Calculated properties

formula; space group; system; functional; remark; result
non-crystalline In–Ga–Zn oxide with [In]:[Ga]:[Zn] = 1:2:1; -; "O atom (bonded to 2 In, 1 Ga and 1 Zn; 3.10 Å from the defect) at an O vacancy holding two H (charge 0; as two H on metals; the missing O was bonded to 3 In; nearest metals In at 2.1 Å, In at 2.1 Å, In at 2.1 Å, Ga at 3.2 Å and Zn at 3.7 Å)"; LAK on r2SCAN geometries; "such values missed their lab check; a learned potential made the glass"; ¹⁷O NMR quadrupolar coupling parameter C_Q 1.89 MHz
Si; Fd-3m, cubic; ordered alloy with Se substituting for 1 of 16 Si atoms, cell formula Si15Se, SG F-43m, charge 0, tensile axis [111], other σ_ij = 0; DFT-r2SCAN; -; "strain energy at 1% tensile strain 0.7 meV/atom; strain energy at 2.5% tensile strain 4.6 meV/atom; strain energy at 3.1% tensile strain 7.2 meV/atom; strain energy at 3.8% tensile strain 10.5 meV/atom; strain energy at 4.1% tensile strain 12.3 meV/atom"
O vacancy with one H inside, in amorphous InGaO (cation ratio In:Ga = 1:1); -; average over sites; DFT-r2SCAN; "a learned potential made the glass; not checked against measurements"; "ΔE_fill per H from H2 gas, empty vacancy q = 0, filled vacancy q = +1, E_F at CBM (negative = energetically favourable) -0.46 eV; ΔE_fill per H from H2 gas, empty vacancy q = +2, filled vacancy q = +1, E_F at CBM (negative = energetically favourable) -0.13 eV"
the transition state of the gas-phase reaction MoCl5 + B(OH)(OSiH3)2 → Mo(OB(OSiH3)2)Cl4 + HCl; -; "doublet path; second reactant: a molecular model of boron's hydroxyl; surface modeled: silica"; ωB97X-D3(BJ); -; "imag. freq. (abs. value) 842 cm⁻¹; Hirshfeld group charge Q of the atoms originating from the first reactant 0.07 e; fragment spin population of reactant 1 0.99"